Simulation summary

## TlLi2AsBr6 in R-3
r2SCAN+SOC results
V/N: 31.0 Å^3/atom